Simulation summary

Ba2BeN2 (space group C2/m) was studied in r²SCAN, where its magnetic moment equals 0.00 μB/atom.

Within r2SCAN+rVV10, AgNiSn2 (space group P-3m1) is found to have a magnetic moment of 0.00 μB/atom.

NSiTa3 (space group Cmcm) was studied in r²SCAN, where its magnetic moment equals 0.00 μB/atom.

Al7Ca3Pt4 (space group C2/m) was studied in r²SCAN, where its magnetic moment equals 0.00 μB/atom.